DFT results

Q: What does r2SCAN give for antiperovskite manganese nickel nitride?
A: The net magnetization μ₀M with unconstrained spin directions is 0.00 T and the energy of the FM state above the lowest magnetic order (collinear or noncollinear) is 60 meV per magnetic atom.